First-principles data

| formula | system | functional | remark | result |
|---|---|---|---|---|
| bare (101̄0) face of hexagonal wurtzite ZnO | ligand transfer O* + SiF4 → O-SiF3* + F*, which hands F to a top Zn atom (originally bonded to 3 O), 1.34 nm² cell | ωB97M-V//r2SCAN+rVV10 | not checked against measurements; a higher saddle may lie on the way; the saddle covers only a later part of the step; the saddle covers only part of the step | reverse activation energy 0.01 eV |
| Co(0001) with 1.2 F/nm² on the terrace | etch step *CoF + *F → CoF2(g) (the Co is an adatom, and takes F from the terrace), 0.84 nm² cell | r2SCAN+rVV10 | not checked against measurements; the product is barely a minimum | ETS − E_products(ads) 0.02 eV |
| dimer-reconstructed Si(100)-(2×1) surface with each dimer atom capped by one F | etch step (*Si)SiF3 → *SiF + SiF2(g) (SiF2 leaving; once the site has reacted with 2 F2), 1.18 nm² cell | ωB97M-V//r2SCAN+rVV10 | r2SCAN+rVV10 missed its lab check on barriers | ETS − E_products(ads) 0.30 eV |
| Si3≡Si• dangling bond near the Al₂O₃/Si(001) interface | 0.5 Å into the Si from interface 2, the lower (001) face of Si against Al2O3, total charge 0, reaction: Si• + NH3 → Si-NH2 + H | LC-ωPBE | one path at one site in one model; the bonds that change differ from those named; the end is hardly a minimum; the products have a lower arrangement; not checked against measurements | reverse activation energy 0.04 eV |
| O vacancy near the interface of SiO₂ on the polar faces of GaN | 3.0 Å into the amorphous SiO2 from interface 1, the Ga face, (0001), of GaN against SiO2, total charge 0, reaction: among the atoms of Si-Si + a free H atom, a step that breaks Ga-O and forms Si-H | LC-ωPBE | one path at one site in one model; a more direct path may be much lower; a doubtful saddle; no saddle lies above both ends; not checked against measurements | reverse activation energy 0.66 eV |
| GaAs(110), with one OH on each top Ga and one H on each top As | etch step *Ga + *OH + HCl(g) + H2O(g) → *Ga-Cl + H2O(g) + H2O(g) (HCl turning OH into H2O, with H2O as the proton's relay), 1.35 nm² cell | HSE06-D3(BJ)//r2SCAN+rVV10 | not checked against measurements; a higher saddle may lie on the way; a lower path may exist; the saddle covers only a later part of the step; the saddle covers only part of the step; the saddle may be that of another motion; the surface is metastable, as it has a lower form | ETS − E_products(ads) 0.48 eV |
| germanium dangling bond with two Si back-bonds and one Ge back-bond near the SiO₂/Si₀.₂₅Ge₀.₇₅(001) interface, Si₀.₂₅Ge₀.₇₅ relaxed | 0.9 Å into the Si0.25Ge0.75 from interface 1, total charge 0, reaction: Ge-H → H in one of that atom's back bonds | HISS | one path at one site in one model; the products have a lower arrangement; the same calculation in HSE06 missed its lab check | reverse activation energy 0.25 eV; ΔE_rxn 1.55 eV |
| a Ge dangling bond (backed by three Ge) near the interface of HfO2 on Ge(001) | 0.6 Å into the Ge from interface 1, the upper (001) face of Ge against HfO2, total charge +1, reaction: Ge-H + H on an anion → bare Ge + H2 | HISS | one path at one site in one model; an end point may not be fully relaxed; may include a change elsewhere in the stack; more than one step, with one saddle converged; the path dips below its end; not checked against measurements | reverse activation energy 0.05 eV |
| bare germanium (001) wafer surface, 2×1 reconstructed | reaction Si2H6(g) → Si2H5* + H* (dissociative adsorption; Si2H5 goes to the P atom and H to the Ge atom) at the two atoms of one dimer (bare Ge and bare P), 2.56 nm² cell | HSE06-D3(BJ)//r2SCAN+rVV10 | r2SCAN+rVV10 missed its lab check on barriers | reverse activation energy 1.49 eV |
| monolayer MoS2, with one top S in 16 missing | reaction TiCl4 → TiCl3* + Cl* (dissociative adsorption), 1.40 nm² cell | RPBE//r2SCAN+rVV10 | r2SCAN+rVV10 missed its lab check on barriers; a spin crossing wasn't calculated; its electronic state is in doubt; the saddle may be that of another motion | reverse activation energy 0.01 eV |
| a Si dangling bond (backed by two Si and one O) near the interface of SiO2 on Si(001) (model 3) | 0.7 Å into the Si from interface 2, total charge 0, reaction: Si• + H2O → Si-OH + H | RPBE | one path at one site in one model; the bonds that change differ from those named; the released atom ends up bonded, not free; only one step of a longer route, starting from an intermediate; not checked against measurements | reverse activation energy 0.80 eV |
| oxygen vacancy near the interface of germanium (001) with Al₂O₃ | 6.0 Å into the amorphous Al2O3 from interface 1, the upper (001) face of Ge against Al2O3, total charge +1, reaction: H in the O vacancy → the vacancy + H on a nearby anion | HSE | one path at one site in one model; a route with other bond changes is lower; an end point may not be fully relaxed; more than one step, with one saddle converged; the path dips below its end; not checked against measurements | reverse activation energy 0.53 eV |
| amorphous Si₂N₂O with 1.7 × 10¹⁴ NH₂/cm², 3.4 × 10¹⁴ OH/cm² and 3.4 × 10¹⁴ NH/cm² | etch step (*N)(*O)2Si(NH2) + HCl(g) → (*N)(*O)SiCl(NH2) + *OH (HCl breaking the Si-O back bond), at the Si that starts bonded to O at 1.63, O at 1.64, N at 1.71 and N at 1.72 Å, whose 1.63 Å bond breaks, 1.18 nm² cell | r2SCAN+rVV10 | this method missed its lab check on barriers; a higher saddle may lie on the way; its edge-sharing tetrahedra may be unusually reactive; one patch of a glass that a learned potential made; one site of one small amorphous model; the saddle covers only a later part of the step; the saddle covers only part of the step; the surface is metastable, as it has a lower form | reverse activation energy 0.28 eV |
| hydroxylated anatase TiO2(001), with 4.7 terminal OH per nm² | reaction OH* + AcOH → OAc* + H2O (surface group's replacement), 1.28 nm² cell | r2SCAN+rVV10 | not checked against measurements; a higher saddle may lie on the way; the saddle covers only a later part of the step; the saddle covers only part of the step | barrier for the back reaction of the adsorbed products 0.10 eV |
| (0001) surface of β-Si₃N₄ terminated by NH₂ (6.0 nm⁻²) and NH (6.0 nm⁻²) | etch step (*N)2(*NH)Hf(NH2) + HF(g) → (*N)2(*NH)HfF + NH3(g) (HF replacing NH2; Hf in place of the reacting Si atom; the site also has a dative bond to *NH), 1.50 nm² cell | HSE06-D3(BJ)//r2SCAN+rVV10 with a ωB97M-V cluster correction | r2SCAN+rVV10 missed its lab check on barriers; a higher saddle may lie on the way; the saddle covers only a later part of the step; the saddle covers only part of the step; the saddle may be that of another motion | transition-state energy relative to the adsorbed products 0.23 eV |
| Ta(110) with 0.8 F per nm² on its terrace | etch step *TaF + *F → TaF2(g) (the Ta is an adatom, and takes F from the terrace), 1.23 nm² cell | RPBE//r2SCAN+rVV10 | not checked against measurements; a higher saddle may lie on the way | ETS − E_products(ads) 0.99 eV |
| a regular Si-N bond near the interface of nitrided SiO2 on the polar faces of 4H-SiC | 0.3 Å into the amorphous SiO2 from interface 1, the Si face, (0001), of 4H-SiC against nitrided SiO2, total charge 0, reaction: among the atoms of Si-N + HCl, a step that breaks Si-C and Cl-H and forms Si-Cl, Si-C and N-H | RPBE | one path at one site in one model; a more direct path may be much lower; more than one step, with one saddle converged; not checked against measurements | reverse activation energy 1.94 eV |
| amorphous SiO2 with 1.4 free OH per nm² | ligand transfer O* + PF5 → O-PF4* + F*, which hands F to a top Si atom (originally bonded to 4 O), 1.45 nm² cell | ωB97M-V//r2SCAN+rVV10 | not checked against measurements; one patch of a glass that a learned potential made; other bonds change too; the site is in a strained three-membered ring; the surface is metastable, as it has a lower form | reverse activation energy 1.93 eV |
| missing N atom near the interface of an Al₂O₃ film on Al₀.₂₅Ga₀.₇₅N(0001) | 4.0 Å into the Al0.25Ga0.75N from interface 1, the Ga face, (0001), of Al0.25Ga0.75N against Al2O3, total charge +1, reaction: the N vacancy + H2 → 2 H on its cations | HISS | one path at one site in one model; the H2 is bound to the site; not checked against measurements | reverse activation energy 2.04 eV |
| clean rutile SnO₂(110) surface | etch step *SnBr + HBr(g) → *SnBr-Br + H (on 1 O) (HBr splitting its H-Br bond; once the site has reacted with 1 HBr), 1.29 nm² cell | r2SCAN+rVV10 | not checked against measurements; a higher saddle may lie on the way; other bonds change too; sensitive to the slab's thickness; the product isn't quite the equation's; the saddle covers only a later part of the step; the saddle covers only part of the step | reverse activation energy 0.42 eV |
| near-interface V_O, monoclinic HfO₂(001) on amorphous SiO₂ | 0.8 Å into the monoclinic HfO2 from interface 2, total charge 0, reaction: among the atoms of the O vacancy + H2, a step that forms Hf-H | RPBE | one path at one site in one model; a more direct path may be much lower; a doubtful saddle; no saddle lies above both ends; not checked against measurements | reverse activation energy 1.70 eV |
| H-covered AlN(0001) with a 2×2 N-adatom reconstruction | reaction Ga(C2H5)3(g) + H* → Ga(C2H5)2* + C2H6(g) (exchange with a surface group; the molecule's C atom bonds to the surface group's H atom, and the rest of the molecule stays on the surface) at a surface N adatom, 1.00 nm² cell | RPBE//r2SCAN+rVV10 | not checked against measurements; a higher saddle may lie on the way; a lower path may exist; the saddle covers only a later part of the step; the saddle covers only part of the step | barrier for the back reaction of the adsorbed products 0.96 eV |
| near-interface N-Ga3 dangling bond for Al₂SiO₅ on GaN(0001) | 1.1 Å into the GaN from interface 2, the N face, (000-1), of GaN against Al2SiO5, total charge +1, reaction: among the atoms of N-H + H on an anion, a step that breaks N-H and O-H and forms N-H and O-H | HISS | one path at one site in one model; a more direct path may be much lower; more than one step, with one saddle converged; not checked against measurements | reverse activation energy 1.92 eV |
| near-interface trivalent germanium (two Ge back bonds, one O back bond), GeO₂ on Ge(001) | 0.9 Å into the Ge from interface 1, total charge 0, reaction: Ge-H + NH3 → Ge-NH2 + H2 | HSE | one path at one site in one model; the bonds that change differ from those named; an end point may not be fully relaxed; may include a change elsewhere in the stack; more than one step, with one saddle converged; not checked against measurements | reverse activation energy 1.93 eV |